Computed values

HSE06, on the structure from r2SCAN+rVV10 run on F4NbOTl [P2_1/c, No. 14] finished: electronic permittivity in HSE06 = 2.88
HSE06, on the structure from r2SCAN+rVV10 run on B2O8PTa [R3, No. 146] finished: electronic permittivity in HSE06 = 2.31
HSE06, on the structure from r2SCAN run on Ca3B2N4 [R-3m] finished: electronic permittivity in HSE06 = 3.78
HSE06, on the structure from r2SCAN run on strontium thiocyanate (Sr(SCN)2) [P-4m2, No. 115] finished: electronic permittivity in HSE06 = 3.01
HSE06, on the structure from r2SCAN+rVV10 run on LuO8S2Tl [R-3, No. 148] finished: electronic permittivity in HSE06 = 2.81
HSE06, on the structure from r2SCAN+rVV10 run on CsTaF6 [R-3] finished: electronic permittivity in HSE06 = 2.16
HSE06, on the structure from r2SCAN+rVV10 run on elpasolite AlF6K2Li finished: electronic permittivity in HSE06 = 2.01
HSE06, on the structure from r2SCAN run on F4GaHg [P2_1/c, No. 14] finished: electronic permittivity in HSE06 = 2.63
HSE06, on the structure from r2SCAN run on Cs2LiInF6 [Fm-3m] finished: electronic permittivity in HSE06 = 2.31
HSE06, on the structure from r2SCAN run on CsH5HfO5 [Cm, No. 8] finished: electronic permittivity in HSE06 = 2.78
HSE06, on the structure from r2SCAN+rVV10 run on LiPtTlZr [F-43m, No. 216] finished: electronic permittivity in HSE06 = 17.01
HSE06, on the structure from r2SCAN+rVV10 run on Li9Br7Cl2 [Fm-3m] finished: electronic permittivity in HSE06 = 3.18
HSE06, on the structure from r2SCAN run on magnesium dithiocyanate (Mg(SCN)2) [Pm, No. 6] finished: electronic permittivity in HSE06 = 3.29
HSE06, on the structure from r2SCAN run on LiBi(CO3)2 [Pmn21] finished: electronic permittivity in HSE06 = 3.44
HSE06, on the structure from r2SCAN run on LiNaO4U [Pnma, No. 62] finished: electronic permittivity in HSE06 = 3.63
HSE06, on the structure from r2SCAN+rVV10 run on CsLi2Cl3 [Pbcn] finished: electronic permittivity in HSE06 = 2.49
HSE06, on the structure from r2SCAN run on KNO3 [R3m] finished: electronic permittivity in HSE06 = 2.14
HSE06, on the structure from r2SCAN+rVV10 run on disodium peroxide (Na2O2) [P-62m, No. 189] finished: electronic permittivity in HSE06 = 2.29
HSE06, on the structure from r2SCAN run on B2F7Rb [P1, No. 1] finished: electronic permittivity in HSE06 = 1.72
HSE06, on the structure from r2SCAN run on CaSiF6 [R-3] finished: electronic permittivity in HSE06 = 1.84
HSE06, on the structure from r2SCAN+rVV10 run on sodium aluminum hexafluoride (Na3AlF6) [P-31c, No. 163] finished: electronic permittivity in HSE06 = 1.73
HSE06, on the structure from r2SCAN run on MgF6 [I4/mmm] finished: electronic permittivity in HSE06 = 1.73
HSE06, on the structure from r2SCAN run on potassium tetrafluoroargentate (KAgF4) [C2/m, No. 12] finished: electronic permittivity in HSE06 = 2.27
HSE06, on the structure from r2SCAN run on BaCl4Pb [Pmc2_1, No. 26] finished: electronic permittivity in HSE06 = 3.64